Calculated properties

| Formula | Symmetry | Functional | Result |
|---|---|---|---|
| Mn4CuS8 | F-43m, no. 216 | r2SCAN meta-GGA | 3d-projected electron count per Cu site in the occupied bands 9.6; centre of gravity of the occupied Cu 3d states with respect to the Fermi energy -2.72 eV; 3d-projected electron count per Mn site in the occupied bands 5.2; centre of gravity of the occupied Mn 3d states with respect to the Fermi energy -4.00 eV; 3p-projected electron count per S site in the occupied bands 4.7; centre of gravity of the occupied S 3p states with respect to the Fermi energy -3.84 eV |
| AlK2CsF6 | P21/c, no. 14 | r2SCAN meta-GGA | 5p-projected electron count per Cs site in the occupied bands 5.9; centre of gravity of the occupied Cs 5p states with respect to the top of the valence band -5.04 eV; 3p-projected electron count per K site in the occupied bands 6.0; centre of gravity of the occupied K 3p states with respect to the top of the valence band -9.75 eV; 3p-projected electron count per Al site in the occupied bands 0.5; centre of gravity of the occupied Al 3p states with respect to the top of the valence band -2.47 eV |
| GaTaZr | P4/nmm, no. 129 | r2SCAN meta-GGA | 4p-projected electron count per Ga site in the occupied bands 2.5; centre of gravity of the occupied Ga 4p states with respect to the Fermi energy -2.14 eV |
| CeNa2Cs2S4 | C2/m, no. 12 | r2SCAN+rVV10 | 5p-projected electron count per Cs site in the occupied bands 6.0; centre of gravity of the occupied Cs 5p states with respect to the top of the valence band -7.81 eV; 5d-projected electron count per Ce site in the occupied bands 2.1; 4f-projected electron count per Ce site in the occupied bands 1.0; centre of gravity of the occupied Ce 4f states with respect to the top of the valence band -0.55 eV; 3p-projected electron count per S site in the occupied bands 5.0 |
| Sc2LaK3Te6 | C2/m, no. 12 | r2SCAN+rVV10 | 3p-projected electron count per K site in the occupied bands 6.0; centre of gravity of the occupied K 3p states with respect to the top of the valence band -13.90 eV; 5d-projected electron count per La site in the occupied bands 1.9; 4f-projected electron count per La site in the occupied bands 0.2; centre of gravity of the occupied La 4f states with respect to the top of the valence band -1.06 eV; 3d-projected electron count per Sc site in the occupied bands 1.6 |
| CeLaK2Te4 | P2/m, no. 10 | r2SCAN+rVV10 | 4f-projected electron count per Ce site in the occupied bands 1.2; centre of gravity of the occupied Ce 4f states with respect to the top of the valence band -0.16 eV; 5s-projected electron count per Te site in the occupied bands 1.7; centre of gravity of the occupied Te 5s states with respect to the top of the valence band -10.39 eV; 5p-projected electron count per Te site in the occupied bands 4.8; centre of gravity of the occupied Te 5p states with respect to the top of the valence band -1.99 eV |
| NbBi3O7 | C2221, no. 20 | r2SCAN meta-GGA | 6s-projected electron count per Bi site in the occupied bands 1.8; centre of gravity of the occupied Bi 6s states with respect to the top of the valence band -8.34 eV; 6p-projected electron count per Bi site in the occupied bands 1.3; centre of gravity of the occupied Bi 6p states with respect to the top of the valence band -3.95 eV; 4d-projected electron count per Nb site in the occupied bands 2.5; centre of gravity of the occupied Nb 4d states with respect to the top of the valence band -4.38 eV |
| Al10PtBa3O20 | C2/m, no. 12 | r2SCAN meta-GGA | 5p-projected electron count per Ba site in the occupied bands 5.9; centre of gravity of the occupied Ba 5p states with respect to the top of the valence band -11.14 eV; 5d-projected electron count per Pt site in the occupied bands 7.7; centre of gravity of the occupied Pt 5d states with respect to the top of the valence band -3.58 eV; 3p-projected electron count per Al site in the occupied bands 0.7; centre of gravity of the occupied Al 3p states with respect to the top of the valence band -4.37 eV |
| RuAsSe | P21/c, no. 14 | r2SCAN meta-GGA | 4p-projected electron count per Se site in the occupied bands 4.1; centre of gravity of the occupied Se 4p states with respect to the top of the valence band -4.36 eV |
| In3Pt2Ti3 | P-62m, no. 189 | r2SCAN meta-GGA | 5p-projected electron count per In site in the occupied bands 2.4; centre of gravity of the occupied In 5p states with respect to the Fermi energy -3.43 eV |
| ScCu5Sn2 | P4/mmm | r2SCAN meta-GGA | 3d-projected electron count per Sc site in the occupied bands 2.1; centre of gravity of the occupied Sc 3d states with respect to the Fermi energy -2.19 eV; 3d-projected electron count per Cu site in the occupied bands 9.8; centre of gravity of the occupied Cu 3d states with respect to the Fermi energy -3.39 eV; 5s-projected electron count per Sn site in the occupied bands 1.5; centre of gravity of the occupied Sn 5s states with respect to the Fermi energy -8.40 eV |
| Sn4AlZn3Ba2 | P-4m2, no. 115 | r2SCAN meta-GGA | 5s-projected electron count per Sn site in the occupied bands 1.6; centre of gravity of the occupied Sn 5s states with respect to the Fermi energy -7.53 eV; 5p-projected electron count per Sn site in the occupied bands 3.6; centre of gravity of the occupied Sn 5p states with respect to the Fermi energy -2.76 eV |
| CrCu2RbS4 | Ama2, no. 40 | r2SCAN meta-GGA | 3p-projected electron count per S site in the occupied bands 4.7; centre of gravity of the occupied S 3p states with respect to the Fermi energy -3.49 eV |
| NiBaAs2 | Cmcm, no. 63 | r2SCAN meta-GGA | 5p-projected electron count per Ba site in the occupied bands 6.0; centre of gravity of the occupied Ba 5p states with respect to the Fermi energy -13.21 eV; 3d-projected electron count per Ni site in the occupied bands 8.9; centre of gravity of the occupied Ni 3d states with respect to the Fermi energy -1.84 eV; 4s-projected electron count per As site in the occupied bands 1.8; centre of gravity of the occupied As 4s states with respect to the Fermi energy -10.88 eV |
| Pd2Se3 | R-3c, no. 167 | r2SCAN meta-GGA | 4d-projected electron count per Pd site in the occupied bands 8.8; centre of gravity of the occupied Pd 4d states with respect to the Fermi energy -3.61 eV; 4p-projected electron count per Se site in the occupied bands 4.3; centre of gravity of the occupied Se 4p states with respect to the Fermi energy -3.57 eV |
| CsCl-type MgLa | - | r2SCAN meta-GGA | 5d-projected electron count per La site in the occupied bands 2.7; centre of gravity of the occupied La 5d states with respect to the Fermi energy -1.08 eV; 4f-projected electron count per La site in the occupied bands 0.1; centre of gravity of the occupied La 4f states with respect to the Fermi energy -0.61 eV |